DFT results

## Mg2Hf2SbAs (No. 63), (001) biaxial strain, ε = -1%
HSE06 results
density of states within about 0.4 eV of the Fermi level: 0.364 states/eV per atom
energy relative to the unstrained cell: 2.971 meV/atom
mean in-plane stress, positive in tension: -2.222 GPa

## SrLa2TiO6 (No. 148), keeping the SrLa2SnO6 lattice
HSE06 results
mean distance to the nearest neighbour: 2.138 Å
mean distance from the Ti site to its 6 nearest neighbours: 2.007 Å